Y4GaAsSe2 (space group P2/m, no. 10) by r²SCAN => D(EF) 0.20 per eV per atom
NiRh2Sn4 (space group R-3m, no. 166) by r²SCAN => D(EF) 0.42 per eV per atom
Y2ZrSi2 (space group P4/mbm, no. 127) by r²SCAN => D(EF) 0.49 per eV per atom
Y2Mn4Ga3C3 (space group C2, no. 5) by r²SCAN => D(EF) 0.33 per eV per atom